Simulation summary

r2SCAN+rVV10 gives a single Ge atom adsorbed on monolayer hexagonal BN a nearest B neighbor distance in the transition-state geometry of the most favorable hop of 2.98 angstrom, a vertical distance above the clean surface's outermost atom at the saddle of the minimum-barrier hop of 2.84 angstrom, a QTAIM (Bader) charge at the saddle point of the lowest-barrier hop of 0.00 e and a magnitude of the adatom's Hirshfeld magnetic moment (spin only) at the easiest hop's transition state of 1.78 μ_B.